[DFT-r2SCAN] FeAl2Se3S (P1, no. 1): elastic constant (C11) = 60.6 GPa, elastic constant (C12) = 30.0 GPa, elastic constant (C13) = 36.7 GPa, elastic constant (C22) = 64.5 GPa, elastic constant (C23) = 35.0 GPa, elastic constant (C33) = 62.5 GPa
[DFT-r2SCAN] La2Co3CuGe4 (P-4m2): elastic constant (C11) = 200 GPa, elastic constant (C12) = 50.5 GPa, elastic constant (C13) = 73.6 GPa, elastic constant (C33) = 147 GPa, elastic constant (C44) = 78.2 GPa, elastic constant (C66) = 62.9 GPa
[DFT-r2SCAN] Ca3Ga (P21/m, no. 11): elastic constant (C46) = 2.9 GPa
[DFT-r2SCAN] Y3CuAg (Cmcm, no. 63): elastic constant (C11) = 105 GPa, elastic constant (C12) = 41.1 GPa, elastic constant (C13) = 41.2 GPa, elastic constant (C22) = 102 GPa, elastic constant (C23) = 41.4 GPa, elastic constant (C33) = 105 GPa
[DFT-r2SCAN] YScNb2Ge2 (P4mm, no. 99): elastic constant (C11) = 154 GPa, elastic constant (C12) = 129 GPa, elastic constant (C13) = 60.3 GPa, elastic constant (C33) = 201 GPa, elastic constant (C44) = 64.2 GPa, elastic constant (C66) = 108 GPa
[DFT-r2SCAN] Zr2Ir3PtSi4 (P-4m2): elastic constant (C11) = 286 GPa, elastic constant (C12) = 168 GPa, elastic constant (C13) = 199 GPa, elastic constant (C33) = 281 GPa, elastic constant (C44) = 74.6 GPa, elastic constant (C66) = 99.7 GPa
[DFT-r2SCAN] MgCu2-type BaPt2: elastic constant (C11) = 163 GPa, elastic constant (C12) = 92.2 GPa, elastic constant (C44) = 45.1 GPa
[DFT-r2SCAN] Y4Pd2Zn (R-3m, no. 166): elastic constant (C11) = 99.9 GPa, elastic constant (C12) = 60.2 GPa, elastic constant (C13) = 55.2 GPa, elastic constant (C33) = 92.1 GPa, elastic constant (C44) = 35.4 GPa, elastic constant (C14) = 8.1 GPa
[DFT-r2SCAN] Ca2CuGa (P21/m, no. 11): elastic constant (C11) = 62.7 GPa, elastic constant (C12) = 31.4 GPa, elastic constant (C13) = 23.4 GPa, elastic constant (C22) = 66.5 GPa, elastic constant (C23) = 27.8 GPa, elastic constant (C33) = 60.3 GPa
[r²SCAN+rVV10] 1T'-tungsten ditelluride (P21/m, no. 11): elastic constant (C46) = -0.8 GPa
[r²SCAN+rVV10] Ba3Cu2As4 (C2/m, no. 12): elastic constant (C46) = 0.0 GPa
[DFT-r2SCAN] V4Mn3Ir (Pmmm, no. 47): elastic constant (C44) = 60.4 GPa, elastic constant (C55) = 95.7 GPa, elastic constant (C66) = 94.1 GPa
[r²SCAN+rVV10] Cs2SrCdSb2 (Pmc21, no. 26): elastic constant (C44) = 11.0 GPa, elastic constant (C55) = 21.4 GPa, elastic constant (C66) = 18.5 GPa
[DFT-r2SCAN] NiP3 (Im-3): elastic constant (C11) = 251 GPa, elastic constant (C12) = 65.5 GPa, elastic constant (C44) = 78.2 GPa
[r²SCAN+rVV10] manganese phosphorus triselenide (MnPSe3) (R-3, no. 148): elastic constant (C15) = 3.2 GPa
[DFT-r2SCAN] CaLa5Ir4 (C2/m, no. 12): elastic constant (C11) = 103 GPa, elastic constant (C12) = 74.9 GPa, elastic constant (C13) = 52.3 GPa, elastic constant (C22) = 94.3 GPa, elastic constant (C23) = 39.0 GPa, elastic constant (C33) = 135 GPa
[r²SCAN+rVV10] La4YAs5 (I4/m, no. 87): elastic constant (C16) = 18.4 GPa
[DFT-r2SCAN] K2TiF6 (P-3m1): elastic constant (C11) = 65.5 GPa, elastic constant (C12) = 23.4 GPa, elastic constant (C13) = 19.0 GPa, elastic constant (C33) = 53.5 GPa, elastic constant (C44) = 13.2 GPa, elastic constant (C14) = -3.1 GPa
[r²SCAN+rVV10] Sc5GeTe5 (C2/m): elastic constant (C44) = 30.6 GPa, elastic constant (C55) = 48.1 GPa, elastic constant (C66) = 30.1 GPa, elastic constant (C15) = -14.5 GPa, elastic constant (C25) = 0.9 GPa, elastic constant (C35) = 10.6 GPa
[DFT-r2SCAN] BaPdAuGe2 (P4/nmm, no. 129): elastic constant (C11) = 131 GPa, elastic constant (C12) = 42.1 GPa, elastic constant (C13) = 65.6 GPa, elastic constant (C33) = 122 GPa, elastic constant (C44) = 40.8 GPa, elastic constant (C66) = 18.1 GPa
[DFT-r2SCAN] LaMg2Ag (Cmcm, no. 63): elastic constant (C11) = 71.1 GPa, elastic constant (C12) = 38.3 GPa, elastic constant (C13) = 40.0 GPa, elastic constant (C22) = 83.0 GPa, elastic constant (C23) = 29.0 GPa, elastic constant (C33) = 64.0 GPa
[DFT-r2SCAN] ScZrAu2Ga2 (P-6m2, no. 187): elastic constant (C11) = 225 GPa, elastic constant (C12) = 116 GPa, elastic constant (C13) = 79.3 GPa, elastic constant (C33) = 138 GPa, elastic constant (C44) = 62.9 GPa
[DFT-r2SCAN] AgZnVO4 (I-4, no. 82): elastic constant (C16) = -0.9 GPa
[DFT-r2SCAN] RhSi3P2 (P1, no. 1): elastic constant (C11) = 237 GPa, elastic constant (C12) = 83.1 GPa, elastic constant (C13) = 92.2 GPa, elastic constant (C22) = 281 GPa, elastic constant (C23) = 51.6 GPa, elastic constant (C33) = 197 GPa
[DFT-r2SCAN] SrBi2IrO6 (P21/c, no. 14): elastic constant (C11) = 178 GPa, elastic constant (C12) = 59.3 GPa, elastic constant (C13) = 41.4 GPa, elastic constant (C22) = 161 GPa, elastic constant (C23) = 38.4 GPa, elastic constant (C33) = 117 GPa
[DFT-r2SCAN] La2InSn (Amm2, no. 38): elastic constant (C11) = 96.8 GPa, elastic constant (C12) = 38.9 GPa, elastic constant (C13) = 28.7 GPa, elastic constant (C22) = 83.0 GPa, elastic constant (C23) = 35.1 GPa, elastic constant (C33) = 105 GPa
[DFT-r2SCAN] SrCa2MgPd (P4/mmm): elastic constant (C11) = 57.6 GPa, elastic constant (C12) = 13.0 GPa, elastic constant (C13) = 16.7 GPa, elastic constant (C33) = 54.2 GPa, elastic constant (C44) = 13.5 GPa, elastic constant (C66) = 11.1 GPa
[DFT-r2SCAN] CaGe3 (I4/mmm): elastic constant (C11) = 114 GPa, elastic constant (C12) = 23.6 GPa, elastic constant (C13) = 30.2 GPa, elastic constant (C33) = 97.4 GPa, elastic constant (C44) = 27.6 GPa, elastic constant (C66) = 34.0 GPa
[DFT-r2SCAN] IrGa2Ge (Cmcm): elastic constant (C44) = 65.3 GPa, elastic constant (C55) = 66.2 GPa, elastic constant (C66) = 28.8 GPa
[DFT-r2SCAN] Sn2ClF3 (P213, no. 198): elastic constant (C11) = 30.6 GPa, elastic constant (C12) = 16.3 GPa, elastic constant (C44) = 10.3 GPa
[r²SCAN+U] LiSrFeF6 (P21/c, no. 14): elastic constant (C46) = -10.4 GPa
[r²SCAN+rVV10] C8H6N2O2 (P-1, no. 2): elastic constant (C45) = -2.0 GPa, elastic constant (C46) = -3.2 GPa, elastic constant (C56) = 4.2 GPa